LAK on r2SCAN geometries predicts that an In atom (with a share of the trapped electrons; neighbours O at 2.17, 2.22 and 2.23 Å; nearest metal Zn at 2.58 Å; 1.42 Å from the defect) at an O vacancy holding one H (charge -1; as H on metal; the missing O was bonded to 1 In and 3 Zn; nearest metals In at 1.4 Å, Zn at 2.2 Å, Zn at 2.4 Å, Zn at 3.0 Å and In at 3.2 Å) in InGaZnO4 in the amorphous phase (remark: such values missed their lab check, which had only other elements; a learned potential made the glass; metals trap two of the electrons, and in HSE06 such forms are almost never as stable as charge +1; includes a lasting rearrangement of the glass) has a ¹¹⁵In C_Q of -299 MHz and a quadrupolar asymmetry parameter ηQ of 0.42.